DFT-r2SCAN run on ReLi2H9 (space group Cm, no. 8) finished: avg. Bader vol. (Li) = 3.9 Å3, avg. Bader vol. (Re) = 13.5 Å3, avg. Bader vol. (H) = 8.5 Å3
DFT-r2SCAN run on Zn3AgPt4La2 (space group P-4m2, no. 115) finished: EFG tensor eigenvalue V_zz for La = 3.31 ×10²¹ V/m², EFG asymmetry parameter η at the La site = 0.21, size of the La NMR quadrupolar coupling C_Q = 16.5 MHz, La NQR frequency ν_NQR (highest line) = 3.51 MHz, EFG tensor eigenvalue V_zz for Ag = 0.18 ×10²¹ V/m², EFG asymmetry parameter η at the Ag site = 0.00